First-principles data

Q: What does PBEsol ΔSCF on r2SCAN+rVV10 geometries give for a Zr atom (in C11H24N3Zr; bonded to 3 N and 2 C, and to 2 O of the surface) of reacted ZrCp(NMe2)3 (turned into C11H24N3Zr (with H from the slab, on Hf and O)) on hydroxylated monoclinic HfO2(001), with 7.6 bridging OH per nm² (coverage 0.95 per nm²) (remark: not checked against measurements; other products may be lower; less sure for a transition metal in a compound)?
A: The zirconium 3d5/2 core-level binding-energy shift relative to gas-phase CpZr(NMe2)3 Zr bonded to 3 N and 5 C is 0.48 eV.

Task: estimate the transition-state theory on HSE06-D3(BJ)//r2SCAN+rVV10 result for the reaction O-H* + AlH3(NMe3) → O-AlH2(NMe3)* + H2 (first ligand exchange) on α-cristobalite SiO2(101) slab with 4.9 single Si–OH groups per square nanometer of surface (1.63 nm² cell) (remark: r2SCAN+rVV10 missed its lab check on barriers).
Answer: lg(r/s⁻¹) per vacant site for reaction from the gas phase at 100 °C and 1 Torr 4.4, lg(r/s⁻¹) per vacant site for reaction from the gas phase at 200 °C and 1 Torr 3.5, lg(r/s⁻¹) per vacant site for reaction from the gas phase at 300 °C and 1 Torr 2.9, lg(r/s⁻¹) per vacant site for reaction from the gas phase at 400 °C and 1 Torr 2.5, common logarithm of the rate coefficient in s⁻¹ for reaction from the adsorbed state at T = 100 °C 5.9 and common logarithm of the rate coefficient in s⁻¹ for reaction from the adsorbed state at T = 200 °C 7.2